First-principles data

CCSD(T)//ωB97X-D3(BJ) run on gas-phase negative ion formation via e⁻ + GeHFCl → GeHCl + F⁻ (remark: not checked against measurements) finished: Eth (thermochemical, 0 K) = 0.46 eV
PBEsol ΔSCF on r²SCAN+rVV10 geometries run on amorphous InGaZnO4 with 6.9 OH per nm², Ga atom (bonded to 3 C, and to O of the surface) of intact adsorbed GaEt3, coverage 0.86 per nm² (remark: its lab check passed, but had no case like this; one small patch, and a learned potential made the glass; the surface is metastable, as it has a lower form) finished: binding energy offset of the gallium 2p3/2 photoemission peak from the substrate's own peak = -0.85 eV
r²SCAN+rVV10 run on amorphous HfO2 with 6.7 OH per nm², reaction C2H2N3* + H* → triazole at a full inhibitor layer of 1,2,4-triazole (bound by triazole + OH* → C2H2N3* + H2O; 4.2 per nm²), 1.19 nm² cell (remark: one patch of a glass that a learned potential made; other bonds change too) finished: H–N separation at the saddle point for the bond that forms = 1.27 angstrom, O–H separation at the saddle point for the bond that breaks = 1.31 angstrom, smallest of the 3 scissile nitrogen–hafnium bond distances at the transition state = 2.46 angstrom, longest nitrogen–hafnium distance in the transition state among the 3 such bonds broken in the reaction = 3.42 angstrom, lower bound on ν_imag of the transition state = 1221 cm-1, ΔZPE‡ = -0.15 eV
HSE06 run on wurtzite AlN, interstitial C atom, net spin 1 μB at charge -1 and 0 μB at charge -2, in a metastable form at charge -1 finished: configuration-coordinate difference ΔQ between the q = -1 and q = -2 equilibrium geometries = 1.23 amu^½ Å, max. atomic displacement, -1/-2 = 0.12 angstrom
optB88-vdW//rev-vdW-DF2 run on MoO₂Br₂ adsorbed on the Mo(110) surface precovered with 7.1 × 10^14 CH₃/cm², 1.12 nm² cell (remark: the same calculation in rev-vdW-DF2 missed its lab check on clean surfaces) finished: binding energy to the surface (negative if bound) = -3.05 eV
r²SCAN run on random bcc W0.667Ti0.333 alloy (remark: this method probably overstates the magnetism) finished: a = 3.171 angstrom, mean d(Ti-Ti) = 2.799 angstrom, mean d(Ti-W) = 2.752 angstrom, mean d(W-W) = 2.730 angstrom
r²SCAN-D4//ωB97X-D3(BJ) run on gaseous In(NH3), name: ammineindium (remark: not checked against measurements) finished: vertical ionization energy = 5.01 eV, adiabatic ionization energy = 5.03 eV, adiabatic electron affinity (anion is a weakly bound complex of fragments) = 0.30 eV, vertical photodetachment energy of the anion (loosely associated fragments) = 0.60 eV
ωB97M-V/SMD//B3LYP-D4 with no outer waters run on [Mn(H₂O)₆]³⁺(aq) + F⁻(aq) ⇌ [MnF(H₂O)₅]²⁺(aq) + H₂O (remark: this method missed its lab check; the method's mean absolute error on like measurements is 8.1 log units) finished: log K for binding at 25 °C = 29.4, standard Gibbs energy of reaction (ΔrG°) at 25 °C = -167.9 kJ mol⁻¹